NbAsSe5 (P21/m), nanosheet, 1-layer-thick film
functional: HSE06+D3(BJ)
mean density of states in a window of roughly ±0.2 eV centred on EF: 0.314 states/eV per atom

ZrGeO4 (110) (I41/amd), 9.5 Å slab
functional: AM05
ionisation energy: 7.46 eV

La-Mn-In compound LaMnIn5 (P4/mmm)
functional: rMS-RPBEl
mean density of states in a window of roughly ±0.4 eV centred on EF: 0.526 states/eV per atom
spin polarization near EF: -19.35 %
largest local spin magnetic moment μ_spin: 3.397 Bohr magnetons

Sr-Pd-Cu-Sn compound Sr2PdCu3Sn4 (P-4m2), neutral Pd_Sn (site 2 of 3), 30-atom simulation cell, with respect to the elemental phases
functional: PET-OMat-S (machine-learned potential)
energy of formation: 0.17 eV